DFT-PBEsol gives (Hf, C)-codoped rock-salt AlN with 2.08% of the cations replaced by Hf and 2.08% of the anions by C (stress-free, one quasi-random Al47HfCN47 cell) (remark: the same calculation in r2SCAN+rVV10 missed its lab check) an E − Ewz of 210.0 meV per formula unit.
HSE06 on r²SCAN+rVV10 geometries predicts that rock salt Al0.75Sc0.25N with P on 2.08% of the anion sites (stress-free, one quasi-random Al36Sc12PN47 cell) (remark: the same calculation in r2SCAN+rVV10 missed its lab check) has an E − Ewz of 214.5 meV per formula unit.
r²SCAN+rVV10 predicts that layered hexagonal (held flat) AlN with Mg on 8.33% of the cation sites and V on 4.17% of the cation sites (stress-free, one quasi-random Al42Mg4V2N48 cell) (remark: not checked against measurements) has an E − Ewz of 165.6 meV per formula unit.
r²SCAN+rVV10 gives planar-constrained hexagonal h-AlN with 25% of the cations replaced by Zn and 8.33% by Mo (stress-free, one quasi-random Al32Zn12Mo4N48 cell) (remark: not checked against measurements; an electronic state is unsure; a structure has almost no gap, so the k-mesh may be too coarse; a structure wasn't relaxed in its final electronic state) an E − Ewz of 198.1 meV per formula unit.